## CsMg4Sb3 (P4/mmm)
r2SCAN+rVV10 results
volume per atom: 31.7 Å^3/atom

## Cs3Ho2Br9 (R-3c)
r2SCAN+rVV10 shifted to the HSE06 gap results
RI at 589 nm (polarization ⊥ c): 1.85
refractive index along the c axis at 589 nm: 1.83

## Tl3Ca2Cl7 (Cmmm)
DFT-HSE06 results
calculated band gap Eg: 4.27 eV

## BaPaAs2 (R-3m)
DFT-HSE06 results
maximum absolute site-projected moment within Pa spheres: 0.93 μB